{"formula": "a-TiO2 slab with 4.1 surface OH per nm²", "case": "tricarbonyl(2,3-dimethylbutadiene)ruthenium adsorbed, 1.46 nm² supercell", "xc": "transition-state theory on optB88-vdW//r2SCAN+rVV10", "remark": "not checked against measurements; one patch of a glass that a learned potential made", "molecular desorption activation energy from the local Arrhenius slope at 250 °C [eV]": 1.06, "log10 of the first-order rate constant for molecular desorption in s⁻¹ at 150 °C": 5.6, "log10 of the first-order rate constant for molecular desorption in s⁻¹ at 250 °C": 8.0, "log10 of the first-order rate constant for molecular desorption in s⁻¹ at 350 °C": 9.6, "log10 of the first-order rate constant for molecular desorption in s⁻¹ at 450 °C": 10.8}